First-principles data

Er₂RuIr [Fm3̄m], (1 1 1) face / r2SCAN / work function φ 3.50 eV
cubic LaTe(100)/cubic Sc₂O₃(100) Schottky contact / r2SCAN+rVV10 with HSE06 band edges (remark: this method failed a lab check: a barrier's change between two metals on one substrate) / barrier height Φ_Bn 0.651 eV / barrier height Φ_Bp 5.03 eV
cubic NaCl(100) deposited on rhombohedral NaErS₂(101̄4) / r2SCAN+rVV10 / separation work 0.776 J/m^2 / shortest interatomic distance across the interface 2.75 Å / interfacial dipole shift -0.789 eV
β-ThCl₄(100) deposited on hexagonal BN(0001) / r2SCAN+rVV10 / separation work 0.133 J/m^2 / shortest interatomic distance across the interface 3.48 Å / interfacial dipole shift -0.00554 eV
single-layer Sb₂Te₃ supported on VN(100) / r2SCAN+rVV10 with HSE06 band edges (remark: this method failed a lab check: a barrier's change between two contacts, against spectra) / barrier height Φ_Bn -0.271 eV / barrier height Φ_Bp 1.01 eV
Hf3Sr on amorphous HfO2 / r2SCAN (remark: a learned potential made the glass) / separated-electrode WF 2.75 eV / unrelaxed W_sep 2.94 J/m^2
WTe2 on MoSSe / r2SCAN+rVV10 with HSE06 band edges (remark: this method failed a lab check: barrier for holes) / valence band offset ΔE_v (positive if lower in WTe₂) -0.852 eV
cubic InP(100) deposited on loellingite FeAs₂(101) / r2SCAN+rVV10 / separation work 1.97 J/m^2 / shortest interatomic distance across the interface 2.24 Å / interfacial dipole shift 0.747 eV
Al₀.₆₂₅Ga₀.₃₇₅As₀.₈₇₅Sb₀.₁₂₅–MgS heterointerface grown on GaAs(110) / HSE06+SOC / valence band offset ΔE_v (positive if lower in MgS) 2.86 eV / computed E_g(Al₀.₆₂₅Ga₀.₃₇₅As₀.₈₇₅Sb₀.₁₂₅) 1.55 eV / computed E_g(MgS) 4.53 eV
MgV₃O₄ [P4̄m2] / HSE06 / computed min. direct gap 3.16 eV
cubic V₃Si(100) deposited on rock-salt MgO(100) / r2SCAN+rVV10 (remark: this method failed a lab check: work of separation) / separation work 1.35 J/m^2
TeO₂/ZrNBr heterobilayer / r2SCAN+rVV10 with HSE06 band edges (remark: this method failed a lab check: barrier for holes) / valence band offset ΔE_v (positive if lower in TeO₂) -0.393 eV
TeO₂/GaSe heterobilayer / HSE06 with r2SCAN's spin-orbit shift / computed E_g(GaSe) 2.98 eV / computed E_g(TeO₂) 3.67 eV
WSSe/HfSSe heterobilayer / HSE06 with r2SCAN's spin-orbit shift / computed E_g(HfSSe) 1.41 eV / computed E_g(WSSe) 1.90 eV
IrSi/SiGe(110) contact / r2SCAN / specific interface energy γ_i 1.14 J/m^2
Cmcm La3TaO7(100) on P63mc GaN(11-20) / r2SCAN+rVV10 / separation work 1.36 J/m^2 / shortest interatomic distance across the interface 1.89 Å / interfacial dipole shift -3.19 eV
cubic ScF₃(110) deposited on ferroelectric orthorhombic ZrO₂(110) / r2SCAN+rVV10 / separation work 1.47 J/m^2 / shortest interatomic distance across the interface 1.85 Å / interfacial dipole shift 3.38 eV
Cmc21 BaMgF4(010) on Cmcm BaZnOS(010) / r2SCAN+rVV10 with HSE06 band edges / valence band offset ΔE_v (positive if lower in BaZnOS) -4.54 eV / conduction band offset ΔE_c (positive if lower in BaZnOS) 1.54 eV
A-type Nd₂O₃(011̄1)/monoclinic ScTaO₄(010) / r2SCAN+rVV10 with HSE06 band edges (remark: 4f levels left out) / valence band offset ΔE_v (positive if lower in ScTaO₄) 1.28 eV / conduction band offset ΔE_c (positive if lower in ScTaO₄) 0.758 eV
Fm-3m Ir(100) on Fd-3m C(110), fit 3 / r2SCAN+rVV10 / shortest interatomic distance across the interface 2.03 Å
Ba4PdN2Br [R-3m] / r2SCAN+rVV10 / volume per atom 27.1 Å³ per atom
tetragonal CuAl₂(110)/hexagonal AlN(112̄0) Schottky contact, coincidence cell 2 / r2SCAN+rVV10 with HSE06 band edges (remark: this method failed a lab check: a barrier's change between two metals on one substrate) / barrier height Φ_Bn 2.20 eV / barrier height Φ_Bp 3.45 eV
cubic Ge(100)/cubic SrTiO₃(100) / r2SCAN+rVV10 with HSE06 band edges / valence band offset ΔE_v (positive if lower in SrTiO₃) 3.39 eV / conduction band offset ΔE_c (positive if lower in SrTiO₃) 0.722 eV
ScTi14Re5OsB18 [Amm2] / r2SCAN / E_form -0.91 eV/atom